PET-OMAD-S (machine-learned potential) gives ScIrZn₂ in I4/mmm a C44 of 102.5 GPa, a polycrystalline Poisson's ratio ν (Hill average) of 0.311, a polycrystalline P-wave velocity of 4.668 km/s, a transverse elastic wave velocity in the polycrystal of 2.446 km/s and a ΘD (elastic) of 331.6 K. r2SCAN+rVV10 predicts that AgAl5 in C2/m has a volume per atom of 16.1 A^3/atom. PET-OMat-S (machine-learned potential) predicts that B7N4Sb3 in I-4m2 has a formation energy of 0.21 eV atom⁻¹. DFT (LDA) predicts that Sc₂H₂IBr₃ in P3m1 has a C13 of 10.38 GPa, a C33 of 41.90 GPa, a C44 of 8.79 GPa and a polycrystalline Poisson's ratio ν (Hill average) of 0.251. GW (G₀W₀@r2SCAN) gives Cs₂Cd₂SSe₂ in C2/m (under biaxial strain of +2% in the (100) plane) a calculated Eg of 2.65 eV. PET-OMat-S (machine-learned potential) gives V₂CSn MAX phase a formation energy of -0.38 eV atom⁻¹. PET-MAD-S 1.6 (machine-learned potential) gives Ta6MoRh in Cmmm a volume per atom of 17.0 A^3/atom. DFT-PBEsol gives AlB₄P₄Sb in I4̄ a lowest zone-centre optic mode frequency (negative when imaginary) of 187.2 1/cm, a mean high-frequency relative permittivity of 10.88, a lattice thermal conductivity at 300 K, averaged over x, y and z of 71.49 W/mK, a κ_lat ⊥ c at 300 K of 69.92 W/mK, a lattice contribution to the c-axis thermal conductivity at 300 K of 74.64 W/mK and an average lattice thermal conductivity of the isotopically pure crystal at 300 K of 74.58 W/mK. HSE06+BSE predicts that magnesium carbodiimide in R3̄m (-3% strain along [112̄0], no Poisson relaxation) has a binding energy Eb of the lowest-energy direct exciton of 1.633 eV and an index of refraction at 589 nm (excitons included) of 1.929. HSEsol predicts that AgSeO₃ in P2₁/m has a ΘD (elastic) of 361.3 K. r2SCAN+D3(BJ) gives Ag₅Sn in P6̄2m (under biaxial strain of -2% in the (0001) plane) a density of states N(E) averaged over approximately EF ± 0.2 eV of 0.287 states/eV per atom and a mean biaxial stress (tension positive) of -4.555 GPa. DFT-r2SCAN predicts that Na₂InYI₆ in R3 has a volume per atom of 41.4 A^3/atom.